r2SCAN+rVV10//rev-vdW-DF2 predicts that MoOCl4* → MoCl4* + O* on Mo(110) precovered with 14.3 Zn/nm² (1.12 nm² cell) (remark: the same calculation in rev-vdW-DF2 missed its lab check on clean surfaces' barriers; only an estimate, as no saddle converged) has a reaction barrier measured from the adsorbed reactant of 1.25 eV and an apparent activation energy relative to the gas-phase reactant of -1.93 eV.